{"compound": "thermal ALD of TiSi2 on Si-terminated C54-TiSi2(111) from Ti(N(CH3)2)2Cl2, then Si3H8", "system": "doses: 10 Pa for 2 s then 100 Pa for 10 s, with 5 s purges", "method": "a mean-field microkinetic model on rev-vdW-DF2 (worse than guessing on published processes)", "remark": "this model missed its lab check; growth from the precursor alone may be false; the model has no sink for the precursor's carbon, so any that stays limits growth; some by-products' volatility is assumed; saturation is unsure, as dense layers rebuild the surface; no growth of TiSi2, with solid C favoured; that may be false, as this functional puts deposition too far uphill; the precursor alone deposits more if its residues can form a compound", "net areal density of Si atoms added per cycle at 300 °C [atoms/nm²]": 0.066, "net areal density of Ti atoms added per cycle at 300 °C [atoms/nm²]": 0.033, "net areal density of Si atoms added per cycle at 400 °C [atoms/nm²]": 0.14, "net areal density of Ti atoms added per cycle at 400 °C [atoms/nm²]": 0.068}
{"compound": "amorphous indium gallium oxide with an atomic In:Ga ratio of 2:1", "system": "Ga atom (bonded to 4 O; 3.43 Å from the defect) at an O vacancy holding one H (charge +1; as H on metal; the missing O was bonded to 2 In and 1 Ga; nearest metals Ga at 1.9 Å, In at 2.0 Å, In at 2.1 Å, Ga at 3.4 Å and In at 3.6 Å)", "method": "r2SCAN", "remark": "not checked against measurements; a learned potential made the glass; without the cell's charged background, about 0.2 eV higher per unit of positive charge; with the core hole its sign may differ", "ΔEB(Ga 1s, initial state) with respect to the pristine-film Ga average [eV]": -0.13, "Ga 1s BE shift (initial state only, same atom, defective minus pristine) [eV]": 0.04}
{"compound": "clean Y2O3(111), bixbyite (D5_3) structure", "system": "reaction Y* + BBr3(g) → [1 B in Y's place]* + YBr3(g) at a top Y atom (originally bonded to 5 O), 1.94 nm² surface cell", "method": "HSE06-D3(BJ)//r2SCAN+rVV10", "remark": "not checked against measurements", "reaction energy for the conversion step [eV]": 0.47}
{"compound": "IrCl(CO)3* + SiCl3* → Ir(CO)3* + SiCl4* on the Si-terminated IrSi(011) surface (b < a < c)", "method": "harmonic transition-state theory on RPBE//rev-vdW-DF2", "remark": "the surface itself rearranges; only an estimate, as no saddle converged", "log10(kf/s⁻¹) at 200 °C, per site at unit coverages": -6.2, "log10(kf/s⁻¹) at 300 °C, per site at unit coverages": -2.9, "log10(kf/s⁻¹) at 400 °C, per site at unit coverages": -0.5, "log10(k_rev/s⁻¹) at 300 °C, per site at unit coverages": 2.7}
{"compound": "SiI3CH2CHCH2* on NiSi(010) (Ni/Si termination, cell with b < a < c)", "method": "optB88-vdW//rev-vdW-DF2", "remark": "the same calculation in rev-vdW-DF2 missed its lab check", "energy of adsorption (negative = exothermic) [eV]": -2.33, "E_f (vs. CH4(g), SiH4(g), HI(g), H2(g)) [eV]": -1.62}
{"compound": "H2* + Cl* → HCl* + H* on an Al/Sc-terminated Al3Sc(111) slab", "method": "rev-vdW-DF2", "remark": "not checked against measurements", "energy change of the surface reaction, each species adsorbed on its own [eV]": 1.23}
{"compound": "copper interstitial in amorphous Sc2O3", "system": "charge state q = -1, electron chemical potential at midgap, average over the cells' most stable sites", "method": "HSE06 on r2SCAN geometries", "remark": "not checked against measurements; a learned potential made the glass", "formation energy with μ_Cu set to the energy of an isolated Cu atom [eV]": 0.61}
{"compound": "hydroxylated m-ZrO2(-111) slab carrying 4.5 bridging OH per nm²", "system": "full inhibitor layer of trimethoxy(propyl)silane (bound by Si(nPr)(OMe)3 + H* → SiC5H13O2* + CH4O), 1.33 nm² surface unit cell, packing density 2.3 molecules/nm²", "method": "HSE06-D3(BJ)//r2SCAN+rVV10", "remark": "r2SCAN+rVV10 missed its lab check on layers' densities and losses; sensitive to the site", "layer-averaged reaction energy per molecule [eV]": -2.09, "reaction energy of putting back the most weakly held molecule [eV]": -2.07}
{"compound": "amorphous multicomponent oxide with In, Ga and Zn cations in a mole ratio of 4:2:3", "system": "O atom (bonded to 4 In; 3.71 Å from the defect) at an O vacancy (charge 0; the missing O was bonded to 1 In and 2 Ga; nearest metals Ga at 1.5 Å, In at 1.7 Å, Ga at 2.9 Å, In at 3.0 Å and Zn at 3.2 Å)", "method": "r2SCAN", "remark": "such values missed their lab check; a learned potential made the glass", "¹⁷O quadrupole coupling constant (C_Q) [MHz]": -2.37, "ηQ": 0.70}
{"compound": "loss of chlorine from SiCl2N(C(CH3)(NCH3))(CH3)* to form SiClN(C(CH3)(NCH3))(CH3)* and Cl* on the Si-terminated (111) facet of CoSi2", "method": "harmonic transition-state theory on r2SCAN+rVV10//rev-vdW-DF2", "remark": "the same calculation in rev-vdW-DF2 missed its lab check on barriers", "log10 of the forward rate constant in s⁻¹ at 200 °C": 6.1, "log10 of the forward rate constant in s⁻¹ at 300 °C": 7.3, "log10 of the forward rate constant in s⁻¹ at 400 °C": 8.1, "log10(k_rev/s⁻¹) at 300 °C, per site at unit coverages": 7.4}
{"compound": "bulk solid phase of ZnCl2", "space_group": "Pna21", "system": "etch reaction ZnCl2(s) + pyridine(g) → ZnCl2(py)(g) (py = pyridine)", "method": "RPBE//r2SCAN+rVV10", "remark": "only r2SCAN+rVV10 has a lab check's verdict", "overall reaction energy per atom removed [eV]": -0.28}
{"compound": "OH adsorbed on hydroxylated monoclinic HfO2(-111), with 2.3 terminal OH and 2.3 bridging OH per nm²", "system": "coverage 0.76 × 10¹⁴ cm⁻², molecular state", "method": "ωB97M-V//r2SCAN+rVV10", "remark": "not checked against measurements", "adsorption energy, defined as E(adsorbate/surface) − E(surface) − E(free adsorbate) [eV]": -1.47}
{"compound": "OH-terminated amorphous Al2O3 (7.2 OH nm⁻²)", "system": "surface O atom (bonded to H and 2 Al; donating an H bond to O; 2.6 Å below the adsorbate-free surface's top heavy atom) beside intact adsorbed HfBr4, surface coverage 0.90 nm⁻²", "method": "r2SCAN ΔSCF on r2SCAN+rVV10 geometries", "remark": "its lab check passed, but had no case like this; one small patch, and a learned potential made the glass; the surface is metastable, as it has a lower form; a bond of the surface opens", "O 1s core-level binding energy (CLBE, from the surface's pre-adsorption vacuum level, aligned to one measured peak) [eV]": 537.81, "EB(O 1s) − EB(substrate O 1s) [eV]": 1.77, "initial-state component of the O 1s binding energy shift with respect to the substrate line [eV]": 1.23, "O 1s final-state shift vs. the substrate line [eV]": 0.54}
{"compound": "β-Si3N4(0001) with 6.0 NH2 and 6.0 NH per nm²", "system": "etch step (*N)SnF3 + HF(g) → *NH + SnF4(g) (HF breaking the last Sn-N back bond; once the site has reacted with 2 HF; Sn in place of the reacting Si atom; the site also has a dative bond to *NH; the site also has a dative bond to *NH2), 1.50 nm² cell", "method": "transition-state theory on HSE06-D3(BJ)//r2SCAN+rVV10", "remark": "r2SCAN+rVV10 missed its lab check on barriers; the products lie above the transition state", "base-10 logarithm of the reaction rate in s⁻¹ per unoccupied site, starting from the gaseous reactant at 1 Torr and 250 °C": -3.4, "base-10 logarithm of the reaction rate in s⁻¹ per unoccupied site, starting from the gaseous reactant at 1 Torr and 600 °C": -1.0, "log10 of the elementary-step rate constant in s⁻¹ from the adsorbed state at T = 25 °C": -9.0, "log10 of the elementary-step rate constant in s⁻¹ from the adsorbed state at T = 250 °C": 0.1, "log10 of the elementary-step rate constant in s⁻¹ from the adsorbed state at T = 600 °C": 5.0}
{"compound": "the reaction CH3CHCH* → CH3CCH* + H* on Ir(111)", "method": "r2SCAN+rVV10//rev-vdW-DF2", "remark": "not checked against measurements", "energy change of the surface reaction, each species adsorbed on its own [eV]": -0.58}
{"compound": "SiO2 film on the Si(111) substrate in model 2", "system": "Si atom (bonded to 4 O at 1.61 to 1.64 Å; 5.5 Å into the amorphous SiO2 from the interface) in a stack", "method": "HSE06", "remark": "one small model of the interface", "net charge on Si from ground-state IAO population analysis [e]": 1.84}
{"compound": "the aqueous cleavage of the Ga-As bond of Ga(OH)2(H2O)-AsH2 (a cluster model of GaAs) by H3PO4", "system": "4 further explicit waters, etchant at 1 mol/L, a path on which the metal first binds the new group", "method": "r2SCAN-D4/SMD//B3LYP-D4", "remark": "this method missed its lab check; includes the metal's uptake of water; the metal may hold too few waters", "ΔGRC relative to isolated reactants (T = 25 °C) [kJ mol⁻¹]": -29.7, "G(TS1) − G(separated reactants) for Ga–O formation at 25 °C [kJ mol⁻¹]": 6.1, "ΔG(INT1) at 25 °C relative to separated reactants (scissile bond intact, incoming non-water ligand coordinated to the metal) [kJ mol⁻¹]": -44.7, "TS2 free energy vs. free reactants (2 H transfers, 25 °C) [kJ mol⁻¹]": 22.9, "relative free energy of the bond-intact second intermediate bearing a new non-aqua ligand on the metal (25 °C, sum of isolated reactants set to zero) [kJ mol⁻¹]": -13.0, "ΔG(separated reactants → Ga-As cleavage TS3) at 25 °C [kJ mol⁻¹]": -8.0}
{"compound": "gas-phase reaction between BCl3 and SiF2 yielding the insertion product BCl2SiClF2", "method": "PW6B95-D3(BJ)//ωB97X-D3(BJ)", "H(products) − H(reactants) at 298 K [kJ mol⁻¹]": -136.9}
{"compound": "a 3-atom Bi cluster on bare cubic TaN(100), distorted", "system": "lowest form found, unreacted with the surface", "method": "r2SCAN+rVV10", "remark": "this method missed its lab check; the slab's magnetism may be an artefact; a cluster changed between flat and heaped in this method; a soft, vacancy-free slab, unlike the real crystal", "binding energy per atom relative to isolated adatoms (positive = bound) [eV]": 0.36, "ΔE for detaching one adatom to infinite separation on the surface [eV]": 0.51, "binding energy per atom relative to free atoms (positive = bound) [eV]": 3.06}
{"compound": "H_i in an amorphous-Al2O3 stack bounded by Mo(110) electrodes, with 6.2 more O atoms per nm²", "system": "1.1 Å from the outermost atomic plane of the electrode at interface 1, 8.9×10¹³ cm⁻²", "method": "LAK", "remark": "one site in one model; not checked against measurements", "formation energy with the electron reservoir at the electrode Fermi level and H2 molecules as the atomic reservoir [eV]": -0.54}
{"compound": "amorphous multicomponent oxide with In, Ga and Zn cations in a mole ratio of 2:1:1", "system": "O atom (neighbours Ga at 1.85 Å (which has 4 O), Zn at 1.99 Å (4 O), In at 2.07 Å (4 O); 2.1 Å from the defect) at an O vacancy (charge +2; the missing O was bonded to 2 In and 1 Zn; nearest metals In at 2.5 Å, In at 2.5 Å, Zn at 2.6 Å, Ga at 2.7 Å and Ga at 3.4 Å)", "method": "r2SCAN", "remark": "not checked against measurements; a learned potential made the glass; without the cell's charged background, about 0.2 eV higher per unit of positive charge; with the core hole its sign may differ", "ΔEB(O 1s, initial state) with respect to the pristine-film O average [eV]": 0.67, "O 1s BE shift (initial state only, same atom, defective minus pristine) [eV]": 0.84}
{"compound": "an O vacancy in amorphous Ga-Zn oxide (Ga:Zn = 1:5)", "method": "DD-PBE0", "remark": "a learned potential made the glass; may be too deep; leaves out levels buried in the valence band", "standard deviation among sites of the filled Kohn-Sham defect level, charge state 0 [eV]": 0.40}
{"compound": "polar orthorhombic (Pca21) Hf0.5Zr0.5O2 with Ce on 6.25% of the cation sites", "system": "(001) film at -2% biaxial strain, one quasi-random Hf15Zr15Ce2O64 cell, lowest unconstrained path found for polarization reversal in 32 formula units", "method": "HSE06 on r2SCAN+rVV10 geometries", "remark": "not checked against measurements", "activation barrier for ferroelectric switching [meV per formula unit]": 36.7}
{"compound": "MgF2(110)", "system": "reaction Mg(NMe2)* + F* + Ga(NMe2)3(g) → Mg(NMe2)2* + GaF(NMe2)2(g) at a top Mg atom (originally bonded to 5 F), 1.58 nm² cell", "method": "r2SCAN+rVV10", "remark": "not checked against measurements; a state may be metastable", "ligand-uptake reaction energy [eV]": 2.11}